Computed values

Compound, Space group, Functional, "Near-Fermi-level density of states (DOS, window half-width ≈ 0.4 eV) [states/eV per atom]"
YSi3, "I4/mmm, tetragonal", hybrid DFT (HSE06), 0.298